Calculated properties

compound; system; functional; remark; result
monolayer SnSe₂ supported by a polar CuBiP₂Se₆ monolayer; √3×√3/1×1 supercell, twist angle 30°, polar layer strained to match, its polarization pointing away from SnSe₂, which is on its Cu-free side; rev-vdW-DF2; "not checked against measurements; sensitive to the choice of valence shells"; "interlayer binding energy 17.99 meV/Å^2; interlayer distance between facing atomic planes 3.030 Å"
antiparallel bilayer of CdI2-type ZnCl2 on PtS2 sliding from AbC AcB to AbC BaC stacking; stacking sequence read from the bottom up, capital letters denote anions, lattice-matched by strain; LDA; "not checked against measurements; the LDA lacks long-range dispersion"; interlayer binding energy in AbC BaC stacking 8.21 meV/Å^2
a 6-layer stack of WSe2 in AbA BcB CaC AbA BcB AbA stacking; sites lettered from the bottom, anions in capitals; LDA; "not checked against measurements; the LDA lacks long-range dispersion"; interlayer binding energy Eb per interface 12.45 meV/Å^2
bilayer of GaSe-type GaInSe2 (Se-In-Ga-Se from the bottom) on ZrSe2 sliding from AbC AccA to AbC BaaB stacking; stacking sequence read from the bottom up, capital letters denote anions, lattice-matched by strain; LDA; "not checked against measurements; the LDA lacks long-range dispersion"; interlayer binding energy (in AbC AccA stacking) 12.01 meV/Å²